Rh(hfac)(CO)2 adsorbed on Rh(111), hfac: hexafluoroacetylacetonate; rev-vdW-DF2 (remark: this method missed its lab check on binding energies); harmonic Gibbs free energy of adsorption at 10 Pa and 200 °C -1.90 eV; harmonic Gibbs free energy of adsorption at 10 Pa and 300 °C -1.58 eV; harmonic Gibbs free energy of adsorption at 10 Pa and 400 °C -1.26 eV
SiH3Br/W(110) adsorption system; r²SCAN+rVV10//rev-vdW-DF2 (remark: the same calculation in rev-vdW-DF2 missed its lab check on binding energies; some starts fell apart, so it may be short-lived); harmonic Gibbs free energy of adsorption at 10 Pa and 200 °C -2.04 eV; harmonic Gibbs free energy of adsorption at 10 Pa and 300 °C -1.78 eV; harmonic Gibbs free energy of adsorption at 10 Pa and 400 °C -1.53 eV
TiBr3 bound to the Si-terminated (210) face of TiSi (unit cell with b < c < a); rev-vdW-DF2 (remark: this method missed its lab check on binding energies); harmonic Gibbs free energy of adsorption at 10 Pa and 200 °C -1.94 eV; harmonic Gibbs free energy of adsorption at 10 Pa and 300 °C -1.66 eV; harmonic Gibbs free energy of adsorption at 10 Pa and 400 °C -1.38 eV
Al(C2H5)2Cp adsorbed on Al-terminated θ-CuAl2(001); optB88-vdW//rev-vdW-DF2 (remark: the same calculation in rev-vdW-DF2 missed its lab check on binding energies); harmonic Gibbs free energy of adsorption at 10 Pa and 200 °C 0.39 eV; harmonic Gibbs free energy of adsorption at 10 Pa and 300 °C 0.72 eV; harmonic Gibbs free energy of adsorption at 10 Pa and 400 °C 1.05 eV
CpH adsorbed on Ru/Si-terminated CsCl-type RuSi(110); rev-vdW-DF2 (remark: this method missed its lab check on binding energies); harmonic Gibbs free energy of adsorption at 10 Pa and 200 °C -0.01 eV; harmonic Gibbs free energy of adsorption at 10 Pa and 300 °C 0.27 eV; harmonic Gibbs free energy of adsorption at 10 Pa and 400 °C 0.55 eV
Ru(10-11) with adsorbed cyclo-CH(CH2CH3)CH2CH2CH2CH2; optB88-vdW//rev-vdW-DF2 (remark: the same calculation in rev-vdW-DF2 missed its lab check on binding energies); harmonic Gibbs free energy of adsorption at 10 Pa and 200 °C 0.16 eV; harmonic Gibbs free energy of adsorption at 10 Pa and 300 °C 0.42 eV; harmonic Gibbs free energy of adsorption at 10 Pa and 400 °C 0.67 eV
CH3 adsorbed on the nitrogen-terminated (10-11) face of epsilon-phase TaN; optB88-vdW//rev-vdW-DF2 (remark: the same calculation in rev-vdW-DF2 missed its lab check on binding energies); harmonic Gibbs free energy of adsorption at 10 Pa and 200 °C -1.59 eV; harmonic Gibbs free energy of adsorption at 10 Pa and 300 °C -1.36 eV; harmonic Gibbs free energy of adsorption at 10 Pa and 400 °C -1.13 eV
SiCl3N(C(CH3)(NCH3))(CH3) adsorbed on Si-terminated IrSi(011) (axes b < a < c); rev-vdW-DF2 (remark: this method missed its lab check on binding energies; a lower, chelated state may have been missed); harmonic Gibbs free energy of adsorption at 10 Pa and 200 °C 0.19 eV; harmonic Gibbs free energy of adsorption at 10 Pa and 300 °C 0.50 eV; harmonic Gibbs free energy of adsorption at 10 Pa and 400 °C 0.82 eV